BaAuIn$_3$ intermetallic (I4mm); r2SCAN+SOC; density of states within about 0.2 eV of the Fermi energy: 0.384 states/eV per atom
δ-HfN, +2% biaxial strain in the (111) plane; DFT-r2SCAN; basal-plane ρλ: 6.832 10⁻¹⁶ Ω m²; out-of-plane (c-axis) ρλ product: 7.007 10⁻¹⁶ Ω m²; E$_{strained}$ − E$_{unstrained}$: 13.81 meV per atom; mean in-plane stress σ$_∥$ (positive = tensile): 9.353 GPa